Simulation summary

hydroxylated anatase TiO2(001), with 4.7 terminal OH per nm², Si atom (in Cl3Si; bonded to 3 Cl, and to O of the surface) of the adsorbed product of the step O-H* + SiCl4 → O-SiCl3* + HCl, coverage 0.78 per nm² by r2SCAN+rVV10 (remark: the real surface's full reconstruction is left out; the product may have lower forms) -> shortest Si-Cl bond distance 2.02 Å, Si-Cl bond length (max) 2.05 Å, adsorbate–surface Si–O bond length 1.61 Å, height above the topmost non-hydrogen atom of the adsorbate-free surface 1.6 Å